First-principles data

PBEsol predicts that Ni3Au3Sn2 (Amm2) has a volume of 15.5 Å³/atom.

Vashishta (force field) gives quartz (SiO2) (P3221) (+1% [11-20] uniaxial strain) an energy relative to the unstrained cell of 0.227 meV/atom and a uniaxial stress, positive in tension of 0.565 GPa.

rVV10 predicts that spinel NiIn2O4 has a net moment of 0.29 μB/atom.

PBEsol0 gives ScAlGa2O6 (Cm) a calculated smallest direct gap of 5.536 eV.

PBE+D4 predicts that rock salt LiCl (-1% (001) biaxial strain) has an energy relative to the unstrained cell of 0.730 meV/atom and a mean in-plane stress, positive in tension of -0.732 GPa.

MACE-MPA-0 (machine-learned potential) predicts that Rh2P (Fm-3m) has a lowest optical phonon at the zone centre (negative if imaginary) of 252.8 cm⁻¹.

r²SCAN gives Ba4BiSb (I4mm) (-1% (001) biaxial strain) a volume of 43.8 Å³/atom.

PBEsol predicts that HfSnGe2O8 (Cmm2) (+1.5% (001) biaxial strain) has a longest distance from Ge to its first shell of neighbours of 1.989 Å and a strain normal to the (001) plane of -0.914 %.